monoclinic HfO2 in P21/c, interstitial Fe, charge +3, spin 3/2, about Ci symmetry, nucleus: Hf with 7 O at 2.02 to 2.24 Å and 1 Fe at 2.59 Å, 2.59 Å from the atom with the most spin, mean of 2 alike
functional: HSE06
remark: hardly checked against measurements for such a metal; the isotropic part lacks core polarization
isotropic hyperfine coupling constant of ¹⁷⁷Hf: -2.18 MHz
¹⁷⁷Hf anisotropic hyperfine parameter b (A∥ = a + 2b): -0.18 MHz

zircon-type HfSiO4, O monovacancy (V_O), charge -3, spin 1/2, about Cs symmetry, nucleus: Hf with 8 O at 2.09 to 2.38 Å, 5.79 Å from the atom with the most spin
functional: HSE06
remark: hardly checked against measurements for such a metal; the state is in doubt; the orbital term is left out, and may be large; the isotropic part lacks core polarization
isotropic hyperfine coupling constant of ¹⁷⁷Hf: -5.49 MHz
¹⁷⁷Hf anisotropic hyperfine parameter b (A∥ = a + 2b): -0.33 MHz

ordered Hf0.5Zr0.5O2 in Pc, Fe on the Hf site (Fe_Hf), polar orthorhombic phase, Hf and Zr in alternate (001) planes, charge -1, spin 5/2, about C1 symmetry, nucleus: Hf with 7 O at 2.03 to 2.30 Å, 3.71 Å from the atom with the most spin
functional: r2SCAN on HSE06 geometries
remark: hardly checked against measurements for such a metal; the isotropic part lacks core polarization
isotropic hyperfine coupling constant of ¹⁷⁷Hf: 1.55 MHz
¹⁷⁷Hf anisotropic hyperfine parameter b (A∥ = a + 2b): 0.23 MHz